Calculated properties

DFT (PBEsol) run on Mn2Fe3Co2Ni3 (space group #6), neutral vacant manganese site (next to 2 Co, 1 Fe, 3 Mn and 6 Ni), 30-atom host supercell (remark: doubtful) finished: average outward displacement of the defect's nearest neighbors = -0.028 Å, maximum host-atom displacement = 0.126 Å
mBJ run on tetragonal CaWO4, ruthenium dopant on a calcium site, 25% Ru substitution finished: net spin magnetization integrated over the cell = 4 μ_B, largest on-site spin moment = 3.372 μ_B
vdW-DF3-opt1 run on Hf3ZnO (1 1 0) (space group #63), slab thickness = 9.6 Å finished: D(E) averaged from about 0.2 eV below to about 0.2 eV above E_F = 0.926 states/eV per atom
vdW-DF-cx run on TaNb2AlB8 (space group P6/mmm), C substituting for B (site 2 of 2), 1 in 32 finished: D(E) averaged from about 0.4 eV below to about 0.4 eV above E_F = 0.263 states/eV per atom
DFT (PBEsol) run on Zr3Ti2Ag (1 1 0) (space group #123), slab thickness = 6.5 Å finished: work function Φ = 3.91 eV
DFT (PBEsol) run on Hf5Zr3C8 (space group P3m1), W substituting for Zr (site 2 of 3), 1 in 9 finished: substitution energy = 1.87 eV
HSEsol run on MgSc5Cu6 (space group #71) finished: calculated bandgap = 0.00 eV
EAM (force field) run on TaW2Mo (space group #216) finished: bulk modulus B = 262 GPa
hybrid DFT (HSE06) run on Li6UO6 (space group #166) finished: calculated largest spacing between adjacent energy levels near the Fermi level = 4.106 eV, calculated energy gap between occupied and unoccupied states = 4.106 eV
DFT-LDA run on Sc2ZnSnN4 (space group Pm), neutral N vacancy (next to 3 Sc and 1 Sn), 32-atom cell, from the pure elements (remark: doubtful: it includes the strain energy of another functional's geometry) finished: formation enthalpy = 3.64 eV
WC run on Ta2VSi2 (1 0 0) (space group #127), slab thickness = 12.9 Å finished: D(E) averaged from about 0.2 eV below to about 0.2 eV above E_F = 0.659 states/eV per atom
DFT (r2SCAN) run on Ti4N (space group #221), fluorine dopant on a nitrogen site, 12.5% F substitution finished: lattice parameter a = 4.166 Å, mean dopant–neighbour distance over the 6 closest atoms = 2.150 Å, change in cell volume per atom = 0.544 %